Within harmonic transition-state theory on r²SCAN+rVV10//rev-vdW-DF2, the Langmuir–Hinshelwood step MoBr₄* + Si* → MoBr₃* + SiBr* on Si-precovered (8.9 Si per nm²), Si-terminated Mo₃Si(110) (A = 1.35 nm²) (remark: the same calculation in rev-vdW-DF2 missed its lab check on clean surfaces' barriers; an adsorbed state may be short-lived; only an estimate, as no saddle converged; may be too fast, as any rise to the separated fragments isn't counted) is found to have a log10 of the forward rate constant in s⁻¹ (200 °C, per site at unit coverages) of 2.8, a log10 of the forward rate constant in s⁻¹ (300 °C, per site at unit coverages) of 4.5 and a log10 of the forward rate constant in s⁻¹ (400 °C, per site at unit coverages) of 5.8.